r2SCAN+U predicts that RbV2MoO8 (P-1, No. 2) has an energy above hull of 25 meV/atom.

r2SCAN+rVV10 gives Rb6Cl5 (C2/m, No. 12) an energy above hull of 35 meV/atom, a cohesive energy of 3.09 eV/atom and a density of 2.68 g/cm³.

r²SCAN gives CoPt2Zn (P4/mmm) an energy above hull of 11 meV/atom, a cohesive energy of 4.76 eV/atom, a states at Fermi level of 0.34 per eV per atom and an unenhanced Sommerfeld coefficient of 3.20 mJ/(mol K²).

r²SCAN gives ScHfZn2 (P4/mmm) an energy above hull of 18 meV/atom, a cohesive energy of 3.65 eV/atom, a states at Fermi level of 0.61 per eV per atom, an unenhanced Sommerfeld coefficient of 5.76 mJ/(mol K²) and a formation energy with spin-orbit coupling of -0.312 eV/atom.

r²SCAN predicts that Cr3RuRh4 (I4/mmm) has an energy above hull of 14 meV/atom.

r²SCAN gives CrAs2F (P-1, No. 2) an energy above hull of 185 meV/atom, a cohesive energy of 3.51 eV/atom, a states at Fermi level of 0.20 per eV per atom, an unenhanced Sommerfeld coefficient of 1.88 mJ/(mol K²) and a density of 5.00 g/cm³.

r²SCAN predicts that AgIn5Ga (C2/c) has an energy above hull of 65 meV/atom.

r²SCAN gives Ti2Pd4In3 (C2/m) an energy above hull of 84 meV/atom, a cohesive energy of 4.16 eV/atom, a states at Fermi level of 0.63 per eV per atom, an unenhanced Sommerfeld coefficient of 13.32 mJ/(mol K²) and a density of 9.25 g/cm³.

r2SCAN+U+rVV10 predicts that Fe2OsCl8 (P-1, No. 2) has an energy above hull of 25 meV/atom and a density of 3.85 g/cm³.

r²SCAN predicts that In13Sn3 (Amm2, No. 38) has an energy above hull of 51 meV/atom.

r²SCAN predicts that lithium iridate (Li2IrO3) (C2/c, No. 15) has an energy above hull of 0.0 meV/atom, a cohesive energy of 4.69 eV/atom, a density of 7.94 g/cm³ and a formation energy with spin-orbit coupling of -1.571 eV/atom.

r2SCAN+rVV10 gives Sr5P3 (P63/mcm, No. 193) an energy above hull of 0.0 meV/atom and a cohesive energy of 3.76 eV/atom.

r²SCAN predicts that Cr3Pd2 (C2/m, No. 12) has an energy above hull of 93 meV/atom, a states at Fermi level of 0.60 per eV per atom and an unenhanced Sommerfeld coefficient of 7.00 mJ/(mol K²).

r²SCAN predicts that K4Pa3NpN8 (R-3m) has an energy above hull of 21 meV/atom.

r²SCAN gives MgPtIn4 (I4/mcm, No. 140) an energy above hull of 8 meV/atom.

r²SCAN predicts that NiPd6Ag (P4/mmm, No. 123) has an energy above hull of 24 meV/atom.

r2SCAN+U predicts that ScWMoO6 (P-31c, No. 163) has an energy above hull of 51 meV/atom.

r2SCAN+U gives Li3Co2Fe2O8 (P-1, No. 2) an energy above hull of 65 meV/atom and a density of 4.59 g/cm³.

r²SCAN gives V5Al2H2 (C2/m) an energy above hull of 56 meV/atom.

r²SCAN predicts that V3ZnC (Cmcm, No. 63) has an energy above hull of 60 meV/atom.

r2SCAN+rVV10 predicts that Rb8I4Br3 (C2/m) has an energy above hull of 34 meV/atom, a cohesive energy of 2.80 eV/atom, a density of 3.30 g/cm³ and a formation energy with spin-orbit coupling of -1.664 eV/atom.

r²SCAN predicts that LaMnN2 (C2, No. 5) has an energy above hull of 19 meV/atom, a cohesive energy of 5.31 eV/atom and a density of 6.20 g/cm³.

r²SCAN gives NiPd2 (Immm, No. 71) an energy above hull of 34 meV/atom, a cohesive energy of 4.27 eV/atom, a states at Fermi level of 0.79 per eV per atom and an unenhanced Sommerfeld coefficient of 5.61 mJ/(mol K²).

r²SCAN predicts that Ce2OsRhAs2O2 (P-4m2, No. 115) has an energy above hull of 0.0 meV/atom, a states at Fermi level of 0.45 per eV per atom and an unenhanced Sommerfeld coefficient of 8.48 mJ/(mol K²).

r²SCAN gives K3Th2NpN6 (C2/m, No. 12) an energy above hull of 38 meV/atom.

r2SCAN+rVV10 predicts that Ba5P2O (Pnma, No. 62) has an energy above hull of 53 meV/atom.

r²SCAN gives HfNb3Mn8 (Cm) an energy above hull of 1 meV/atom.

r²SCAN predicts that NpSi (Cmcm, No. 63) has an energy above hull of 24 meV/atom.

r²SCAN predicts that Cr5Rh6Pt (Immm, No. 71) has an energy above hull of 28 meV/atom.

r²SCAN gives MgIn5Sn (P4/mmm) an energy above hull of 77 meV/atom.

r2SCAN+rVV10 predicts that Rb5HfS4 (Pmmn, No. 59) has an energy above hull of 74 meV/atom, a cohesive energy of 3.70 eV/atom, a density of 3.15 g/cm³ and a formation energy with spin-orbit coupling of -1.380 eV/atom.

r2SCAN+rVV10 gives Na2CaUSe4 (P2/m, No. 10) an energy above hull of 11 meV/atom.